| Compound | Space group | System | Functional | Ionization energy [eV] | experiment |
|---|---|---|---|---|---|
| Cd2MgSeTe2 (11-20) surface | #156 | slab thickness = 9.1 Å | GGA-PBE | 5.61 | - |
| GaSb (110) surface | - | slab thickness = 4.3 Å | GGA-PBEsol | 4.82 | ionisation energy = 4.76 eV (single crystal, (110) face, photoelectric threshold) |